Calculated properties

ScCr₂Te₄ in C2/m, #12 by MACE-MPA-0 (machine-learned potential) -> formation enthalpy -0.56 eV atom⁻¹